Simulation summary

compound, space group, functional, remark, energy of mixing from Bi2O2Se and Sc2O2Se in the I4/mmm structure [meV/atom]
BiScO₂Se, No. 63, r²SCAN, doubtful: it includes the strain energy of another functional's geometry, 41.23